With DFT-PBEsol, we obtain for the band of the twist of CH2 bonded to C and N (mixed with the wag of CH2 bonded to C and N; the higher in wavenumber of 2 such; one mode per cell) at the reacting site before the step O-H* + (O)2Hf(NEtMe)2* → (O)3Hf(NEtMe)* + HNEtMe (earlier: Hf(NEtMe)4 binds at O-H and loses NEtMe as HNEtMe, then the grafted group loses NEtMe as HNEtMe to another O-H) on OH-terminated amorphous SiO2 (4.1 OH nm⁻²) (1.5 nm² supercell) (remark: such values missed their lab check in r2SCAN+rVV10; one small patch, and a learned potential made the glass) a harmonic wavenumber of 1283 cm^-1.